When NH$_4$AgMoS$_4$ [I$\bar{4}$] is calculated with the Bethe-Salpeter equation (on r2SCAN's bands), the total oscillator strength of the first bright excitonic transition is 0.64 per nm³, the singlet–triplet energy gap ΔE$_{ST}$ is 210.4 meV, the oscillator strength of the first bright exciton along its strongest polarization direction is 1.0 per nm³, the BSE binding energy of the lowest singlet exciton is 0.724 eV, the energy separation from S$_1$ to the first bright excitonic state is 191 meV and the energy of the first non-dark singlet exciton relative to the lowest singlet is 0.000 meV.